Calculated properties

Compound  Symmetry  Functional  Remark  Formation energy from the elements [eV per atom]
AsPTe3  Cm, monoclinic  HSE06+D3(BJ)  -  0.07
Sr2BiH2  I4/mmm  GGA-PBEsol  -  -0.73
Ba2CaSe4Sr  Cmmm, orthorhombic  HSE  -  -2.20
AgTiZr2  P4/mmm, tetragonal  GGA-PBEsol  -  -0.09
CsK2RbSb2Zn  R3m, rhombohedral  r2SCAN+D4  doubtful: it includes the strain energy of another functional's geometry  -0.52
Ca2CuInS4  I-42m, tetragonal  GGA-PBEsol  -  -1.15
CuNbTi2  Fm-3m, cubic  GGA-PBEsol  -  0.00
HgMg2Se3TeZn  Pmm2, orthorhombic  LDA  -  -0.73
AgCuSi2Y  I-4m2, tetragonal  PET-OMAD-S (machine-learned potential)  -  -0.54
AgAlGeO4  I-4  GGA-PBEsol  -  -1.79
BaCaAuSb  F-43m  WC  -  -0.89
BaSr2Zn  P4mm, tetragonal  PET-OMAD-S (machine-learned potential)  -  -0.07
Ag2S2Sr  P-3m1, trigonal  vdW-DF3-opt1  -  -1.01
HfS2Se2Sn  P-3m1, trigonal  r2SCAN+D3(BJ)  -  -1.07
Ba2O9SrW2  R-3m, rhombohedral  LDA  -  -3.16
ScO2  C2/m  MS0  doubtful: it includes the strain energy of another functional's geometry  -3.17
K2Li2SnTe4  C222  PET-OMat-S+D3(BJ) (machine-learned potential)  -  -0.78
HgTe4Zn3  R3m, rhombohedral  r2SCAN+rVV10  -  -0.42
BiOPSr4  I4mm, tetragonal  LDA  -  -1.78
Fr2NaGaClF5  I4mm  GGA-PBEsol  -  -2.54
In3GaS4Te2  Cm  GGA-PBEsol  -  -0.49
Rb4CdP2  R-3m  PBEsol+D3(BJ)  -  -0.31
Hf2RhCu  P4/mmm  r²SCAN  -  -0.49
MoSi2Zr3  Fmm2, orthorhombic  GGA-PBEsol  -  -0.70